crystal, symmetry, method, formation energy [eV/atom]
Nb2GaP, R-3m, OFR2, -0.46
Zn2CdGe3As6, C2, WC, -0.03